Al(CH3)3 adsorbed on Al/Ni-terminated NiAl(110) precovered with 1.2 iPr-amd per nm², 1.64 nm² cell, iPr-amd: N,N'-diisopropylacetamidinate / rev-vdW-DF2 / shortest bond from adsorbate Al to surface Ni 2.49 Å / shortest bond from adsorbate Al to surface Al 2.75 Å / shortest bond from adsorbate C to surface Al 2.26 Å / longest Al-C bond length within the adsorbate 2.19 Å